DFT results

Task: estimate the GGA-PBE result for CsSnBr3 (R-3m).
Answer: volume per atom 40.9 A^3/atom

Q: What does PET-OMat-S (machine-learned potential) give for the (11-20) surface of TiNiSi4 (R-3m) (7.3 Å film)?
A: The specific surface energy is 1.40 J m⁻².